- α-cristobalite SiO2(101) with 4.9 single silanols per nm², reaction O-MoOCl3* + H2S → O-MoOCl2(SH)* + HCl (co-reactant's ligand exchange; following O-H* + MoOCl4 → O-MoOCl3* + HCl; the grafted Mo is bonded to one O of the surface), 1.63 nm² cell: r²SCAN+rVV10 difference in zero-point energy between the transition state and the adsorbed state -0.08 eV, ΔE_ZPE of the TS with respect to the separated reactants 0.01 eV, ZPE contribution to the adsorption energy of the precursor state before reaction 0.09 eV, ΔE_ZPE of the overall reaction, from separated reactants to separated products 0.01 eV
- H-terminated Si(110) except at the reaction site, reaction SiH2Cl2(g) → SiHCl2* + H* (dissociative adsorption) at two bonded surface atoms (bare Si and bare Si), 1.25 nm² slab cell: r²SCAN+rVV10 difference in zero-point energy between the transition state and the adsorbed state 0.00 eV, ΔE_ZPE of the TS with respect to the separated reactants 0.00 eV, ZPE contribution to the adsorption energy of the precursor state before reaction 0.00 eV, ZPE(product) − ZPE(separated reactants) 0.04 eV
- otherwise H-covered Si(001)-(2×1) with SB steps (rebonded), reaction Ge2H6(g) → GeH3* + GeH3* (dissociative adsorption; GeH3 goes to the Ge atom and GeH3 to the Si atom) at two neighbouring rebonded atoms at a step's foot (bare Si and bare Ge), 4.73 nm² slab cell: r²SCAN+rVV10 difference in zero-point energy between the transition state and the adsorbed state -0.05 eV, ΔE_ZPE of the TS with respect to the separated reactants -0.05 eV, ZPE contribution to the adsorption energy of the precursor state before reaction 0.00 eV
- hydroxylated monoclinic HfO2(-111) with 2.3×10¹⁴ cm⁻² terminal and 2.3×10¹⁴ cm⁻² bridging OH groups, reaction O-H* + O-Hf(NEt2)3* → (O)2Hf(NEt2)2* + HNEt2 (later ligand exchange; following O-H* + Hf(NEt2)4 → O-Hf(NEt2)3* + HNEt2; the grafted Hf is bonded to two O of the surface), 1.31 nm² slab cell: r²SCAN+rVV10 zero-point correction to the activation barrier -0.13 eV, zero-point vibrational contribution to the energy of reaction to the separated products 0.02 eV